Cs₂KAlCl₆ (Fm3̄m)
functional: r²SCAN
ΔHf: -2.1 eV atom⁻¹

CaAuGa₆ (P4/mmm)
functional: HSE06
remark: doubtful: it includes the strain energy of another functional's geometry
ΔHf: -0.3 eV atom⁻¹

Ti₄TaAg₃ (P4/mmm)
functional: BLYP
remark: doubtful: it includes the strain energy of another functional's geometry
ΔHf: 0.1 eV atom⁻¹

Ga4PAs2N (Amm2)
functional: HSE06
remark: doubtful: it includes the strain energy of another functional's geometry
ΔHf: -0.3 eV atom⁻¹

NaTlS (P3m1)
functional: N12
ΔHf: -0.5 eV atom⁻¹

TiAu₄Zn₃ (P4/mmm)
functional: N12
ΔHf: -0.2 eV atom⁻¹

HgGa₄As₄Se (R3m)
functional: PBEsol
ΔHf: -0.3 eV atom⁻¹

Sn₃Ge₂S₁₀ (P3̄m1)
functional: r2SCAN+rVV10
ΔHf: -0.5 eV atom⁻¹